Calculated properties

According to HSE06, a Si dangling bond bonded to two C atoms and one N atom near the interface between nitrided SiO2 and 4H-SiC(11-20) (0.6 Å into the 4H-SiC from interface 1, total charge -1, reaction: Si-H + H in a bond of the channel → bare Si + H2) (remark: one path at one site in one model; this method missed its lab check) has an energy of reaction (final minus initial state) of -1.30 eV.